Computed values

Within r²SCAN+rVV10, Bi1 Sc2 Te1 (space group Pbcm, no. 57) is found to have a formation energy of -1.1 eV per atom.
Within HSE06, CuCd2GaSe2S2 (space group Cm) is found to have a calculated least direct gap of 0.77 eV.
β′-MoO3 (space group P21/c) was studied in Slack's formula on r²SCAN+U's elastic constants, where its lattice thermal conductivity at 300 K by Slack's formula equals 8.3 W/(m K).
Within HSE06+D3, KCrO3F (space group P1) is found to have a calculated band gap of 4.5 eV.
Ga1 La5 Sn2 (space group I4/mcm, no. 140) was studied in r²SCAN, where its formation energy equals -0.7 eV per atom.
Within r²SCAN's bands fitted to HSE06's (with spin-orbit coupling), LiVO3 (space group R-3) is found to have a band gap of the bands used, in HSE06 with spin-orbit coupling of 4.08 eV.
Hf1 Pt6 Ta1 (space group P63/mmc, no. 194) was studied in PBEsol, where its shear modulus equals 119 GPa and its Young's modulus equals 312 GPa.
Within r²SCANh, Be2 Mg1 Te3 (space group Cc, no. 9) (remark: without LO-TO splitting) is found to have a highest zone-center phonon frequency of 458 cm⁻¹.
Within r²SCAN, orthorhombic Cu3Ge is found to have a formation energy of 0.0 eV per atom.
Ti3PtC2 (space group P63/mmc) was studied in r²SCAN, where its shear modulus equals 98 GPa and its Young's modulus equals 256 GPa.
Ca1 O5 Sn2 (space group Pbam, no. 55) was studied in a fit to the RPA's screening (on r²SCAN's bands), where its inverse range of the screening equals 1.40 Å⁻¹.
Within r²SCAN+rVV10, Er1 H1 Se1 (space group P-6m2, no. 187) is found to have a volume of 16 Å³ per atom.